Computed values

* BaZnGeSe4 (Ama2, no. 40), neutral selenium monovacancy, selenium chemical potential at its upper limit: r2SCAN+rVV10 energy of formation 1.79 eV